Calculated properties

Within r2SCAN meta-GGA, an In atom (bonded to 6 O; to 5 O without the defect; 3.86 Å from the defect) at an O vacancy (charge 0; the missing O was bonded to 1 In and 3 Zn; nearest metals Zn at 1.6 Å, In at 1.6 Å, Zn at 2.3 Å, Zn at 3.0 Å and Zn at 3.1 Å) in low-density amorphous InGaZnO4 (4.75 g/cm³) (remark: not checked against measurements; a learned potential made the glass; includes a lasting rearrangement of the glass; with the core hole its sign may differ) is found to have an initial-state chemical shift of the In 1s binding energy from its mean in the defect-free film of 0.20 eV and an initial-state In 1s core-level binding energy shift relative to the same atom in the defect-free structure of 0.03 eV. Within PBEsol on r2SCAN+rVV10 geometries, a free-standing (010) film of 12 cation layers cut from monoclinic (P21/c) Hf0.5Zr0.5O2 (Hf and Zr in alternate planes, bare) (remark: not checked against measurements) is found to have a specific surface energy (mean of both faces) of 1.4 J/m², an energy difference E − E_m (m: bulk monoclinic P21/c phase) of 195.6 meV per cation and an absolute value of the vacuum-level discontinuity across the film of 0.06 eV. Within ωB97M-V//ωB97X-D3(BJ), the gas-phase dissociation AlCl2(NHtBu)⁻ → AlCl(NHtBu)⁻ + Cl (remark: not checked against measurements) is found to have an E_diss at 0 K of 3.94 eV. The etch step (*O)SiF3 + H2O(g) → *OH + SiF3(OH)(g) (H2O breaking the last Si-O back bond; once the site has reacted with 1 HF) on amorphous SiO2 with 4.1 F per nm² (at the Si that starts bonded to F at 1.56, F at 1.57, F at 1.57 and O at 1.61 Å, whose 1.61 Å bond breaks, 1.45 nm² cell) was studied in HSE06-D3(BJ)//r2SCAN+rVV10 with a ωB97M-V cluster correction (remark: not checked against measurements; one patch of a glass that a learned potential made; one site of one small amorphous model; the surface is metastable, as it has a lower form), where its initial-state adsorption energy E_ad (negative for binding) equals -0.30 eV, its ΔE (separated reactants → separated products) equals 0.12 eV, its ΔE_rxn from isolated reactants to adsorbed products (before desorption) equals -0.52 eV and its energy required to desorb the volatile reaction product equals 0.65 eV. Within r2SCAN+rVV10//rev-vdW-DF2, the reaction acac* → CH3C(O)CHC(CH2)O* + H* on Rh(211) (acac: acetylacetonate) (remark: the same calculation in rev-vdW-DF2 missed its lab check; the slab's lower magnetic state isn't used) is found to have an activation barrier relative to the adsorbed reactant of 0.52 eV. A substitutional Na impurity at the Ga site (NaGa) in wurtzite GaN (P63mc) (total magnetic moment 1 μB for q = -1 and 0 μB for q = -2) was studied in HSE06 + one-dimensional multiphonon theory (remark: from an extrapolated curve; other routes probably dominate; such values missed their lab check badly, and real capture can be far faster), where its hole trapping cross-section at room temperature, direct multiphonon mechanism, trap charge -2 before capture equals 7.6e-16 cm², its hole trapping cross-section at 150 K, direct multiphonon mechanism, trap charge -2 before capture equals 7.6e-16 cm², its hole trapping cross-section at 450 K, direct multiphonon mechanism, trap charge -2 before capture equals 1.2e-15 cm², its hole trapping coefficient at room temperature via direct multiphonon emission, trap charge state -2 prior to capture equals 7.7e-09 cm³/s and its thermal activation energy of σ_p near 300 K, hole capture by the defect in charge state -2 equals 0.02 eV. wurtzite GaN with Lu on 25% of the cation sites (stress-free, one quasi-random Ga36Lu12N48 cell, uniform polarization reversal through the layered hexagonal structure) was studied in r2SCAN meta-GGA (remark: the same calculation in r2SCAN+rVV10 missed its lab check; real films switch at far lower fields), where its ideal coercive field from the steepest point of the switching energy profile, forward equals 27.9 MV/cm and its intrinsic coercive field from the maximum slope of the switching path, backward equals 26.6 MV/cm. The band of the Hf-O stretch of O bonded to Hf and Si (mixed with the motion of the slab's own bonds; one mode per cell) at the reacting site after the step O-H* + Hf(NEtMe)4 → O-Hf(NEtMe)3* + HNEtMe on Si(100)-(2×1) with 0.5 ML OH and 0.5 ML H (one of each on every dimer, OH all on one side of the row) (cell area 1.2 nm²) was studied in rev-vdW-DF2 (remark: not checked against measurements; the product may have lower forms), where its IR band intensity per simulation cell (electric field along the surface normal) equals 6.9 km/mol.